Ge(100)-(2×1), with one H on each dimer atom, band of the bend of GeH bonded to three Ge (8 modes per cell) at the reacting site before the step Ge-H* + Hf(NMe2)4 → Ge-Hf(NMe2)3* + HNMe2, 1.3 nm² cell | r²SCAN+rVV10 | harmonic wavenumber of the band's lowest mode: 541 cm-1 | harmonic wavenumber of the band's highest mode: 562 cm-1
the gas-phase dissociative ionization e⁻ + AlHCl → AlH + Cl⁺ + 2 e⁻ | PBE0-D3(BJ)//ωB97X-D3(BJ) (remark: not checked against measurements) | thermochemical threshold energy at 0 K: 16.74 eV
monoclinic HfO$_{2}$(001) (aminated, bridging NH$_{2}$: 3.8 nm⁻², bridging OH: 3.8 nm⁻²), reaction SiMe3(NMe2) → SiMe3* + NMe2* (SiMe3(NMe2) = (dimethylamino)trimethylsilane), 1.06 nm² cell, gas at 10 Pa | transition-state theory on rev-vdW-DF2//r²SCAN+rVV10 (remark: this method missed its lab check on sticking probabilities; the product can fall back, so it assumes a further step that takes 1 s; the slab has a lower form; with estimated vibrations) | log10 of the net rate per site in s⁻¹, ignoring competing reactions (150 °C): -21.1 | log10 of the net rate per site in s⁻¹, ignoring competing reactions (250 °C): -20.1 | log10 of the net rate per site in s⁻¹, ignoring competing reactions (350 °C): -19.3 | log10 of the net rate per site in s⁻¹, ignoring competing reactions (450 °C): -18.8
gas-phase reaction InMe2(dmp) + HF → InMeF(dmp) + CH4, dmp: 3-dimethylaminopropyl | transition-state theory on ωB97M-V//PBE0-D3(BJ) (remark: not checked against measurements; the barrier from the reactants' complex may be much higher) | log10 of the rate per molecule in s⁻¹ under 100 Pa of the co-reactant (200 °C): 0.6 | log10 of the rate per molecule in s⁻¹ under 100 Pa of the co-reactant (300 °C): 0.9 | log10 of the rate per molecule in s⁻¹ under 100 Pa of the co-reactant (400 °C): 1.1
GaAs:Ge (F-43m, [Ge] = 1.4×10²¹ cm⁻³, 6.25% of the As sublattice), periodic array of neutral dopants, at the undoped r2SCAN lattice, no spin-orbit coupling | r2SCAN (remark: not checked against measurements) | band velocity relative to the undoped band's (corrected for the array's band folding, at the Fermi surface): 1.03 | spectral weight kept by the unfolded band (at the Fermi surface): 78 % | share of the band on Ge (at the Fermi surface): 12 % | share of the band on the replaced atom before doping (at the Fermi surface): 4.5 %
amorphous phase of Al$_{3}$O$_{3}$N, reaction Al-N + H2O → Al-OH + H-N of one molecule with one Al-N bond, at one 1.87 Å bond picked for a low transition state, with the attacked Al bonded to 3 O and 1 N, and the leaving N to 4 Al at angles of 87°, 116° and 129° to the bond | rev-vdW-DF2 on r²SCAN+rVV10 geometries (remark: barely checked against measurements; a learned potential made the glass; other bonds change too; probably about 0.2 eV too low, to judge by coupled cluster on molecules; the search is unsure in glasses with a metal; includes the molecule's move from another atom, where it may react more easily; the attacked bond doesn't fully break) | activation barrier (from the molecule's lowest state beside the bond): 0.57 eV
Ruddlesden-Popper form of Ca$_{3}$Hf$_{2}$O$_{7}$, (001) film at +2% biaxial strain, space group Cmc21, the ideal Ruddlesden-Popper cell's axes a ≤ b | PBEsol (remark: not checked against measurements) | lattice constant a: 4.082 Å | lattice constant b: 4.082 Å | lattice constant c: 19.406 Å | volume per formula unit: 161.67 Å³ | mean bond angle at the anions that join octahedra: 148.3 degrees
CH$_{3}$C(CH$_{2}$)CH$_{3}$_ads → CH$_{3}$C(CH$_{2}$)CH$_{2}$_ads + H_ads on silicon-terminated tetragonal MoSi$_{2}$(112) | RPBE//rev-vdW-DF2 (remark: not checked against measurements) | reaction energy (each species adsorbed separately): -0.18 eV
ZnInGaO$_{4}$ (IGZO) (R3m), boron on the indium site, ordered model, neutral, B relaxed off the site, like an interstitial beside a vacancy | r2SCAN | displacement of B from the lattice site: 1.01 Å
clean AlN(000-1)-(2×2) surface with Al adatoms, reaction In(CH3)3(g) → In(CH3)2* + CH3* (dissociative adsorption; In(CH3)2 goes to the N rest atom and CH3 to the Al adatom) at an adatom and the nearest rest atom (bare Al and bare N), 1.00 nm² cell | rev-vdW-DF2//r²SCAN+rVV10 (remark: not checked against measurements; other bonds change too) | reaction energy (from the separated reactants to the product): -4.36 eV
the reaction SiCl3OCH(CH2N(CH3)2)(CH3)* → SiCl2OCH(CH2N(CH3)2)(CH3)* + Cl* on Ni/Si-terminated NiSi(111) | RPBE//rev-vdW-DF2 (remark: it probably has a faster way to split; the reactant is unbound in this method, so this means little) | activation barrier from the adsorbed reactant: 1.25 eV
wurtzite ZnO with Li on 4.17% of the cation sites and In on 4.17% of the cation sites, stress-free, one quasi-random Zn44Li2In2O48 cell | r²SCAN+rVV10 | volume per cation site: 23.57 Å³ | c/a ratio: 1.605 | mean internal parameter u: 0.3807
Cd at the Σ9 (221)[1-10] symmetric tilt grain boundary in fcc Al, one solute atom per 0.96 nm² | r2SCAN (remark: this method missed its lab check) | segregation energy from a substitutional site in bulk Al (negative if bound) (most stable site): -0.30 eV
an N dangling bond (backed by two Si) near the interface of Si2N2O on Si(001), 4.7 Å into the amorphous Si2N2O from interface 2, total charge 0, reaction: N-H + H′2 → N-H′ + HH′ | HISS + transition-state theory with a kT/h prefactor (remark: one path at one site in one model; not checked against measurements) | log10 of the zero-point-corrected forward rate per second (at 125 °C): -23.5 | log10 of the zero-point-corrected forward rate per second (at 400 °C): -8.4 | log10 of the zero-point-corrected reverse rate per second (at 125 °C): -23.5 | log10 of the zero-point-corrected reverse rate per second (at 400 °C): -8.4
t-phase ZrO$_{2}$ (space group P42/nmc), clamped to the polar phase's (101) plane at +1% biaxial strain, in its own lowest orientation | r²SCAN+rVV10 (remark: not checked against measurements) | shortest edge of the pseudocubic cell: 5.084 Å | middle edge of the pseudocubic cell: 5.111 Å | longest edge of the pseudocubic cell: 5.219 Å
amorphous indium gallium zinc oxide with an atomic ratio of In:Ga:Zn = 3:2:1, O atom (bonded to 1 In, 1 Ga and 1 Zn at 1.82 to 2.07 Å), defect-free, quenched sample 2 | r2SCAN (remark: such values missed their lab check; a learned potential made the glass) | quadrupole coupling C_Q of ¹⁷O: 3.74 MHz | field-gradient asymmetry η: 0.68